DFT results

W<sub>4</sub>Se<sub>7</sub>Te (Pm, No. 6), biaxially strained by +0.8% in the (001) plane
functional: PET-OMat-S+D3(BJ) (machine-learned potential)
volume: 20.9 Å³/atom

GeSi<sub>3</sub>O<sub>8</sub> (C2, No. 5)
functional: LAK
electron effective mass: 0.54 m_e

CuPt-ordered InGaSb<sub>2</sub> (R3m, No. 160)
functional: BLYP
calculated band gap: 0.00 eV
measured: Ga0.5In0.5Sb (alloy, F-43m): band gap 0.43 eV

TaWMo<sub>2</sub>Se<sub>8</sub> (Cm, No. 8), uniaxial [010] strain of +1.5%
functional: PBE+D3(BJ)
longest distance from Ta to its first shell of neighbours: 2.571 Å
mean transverse strain: -0.274 %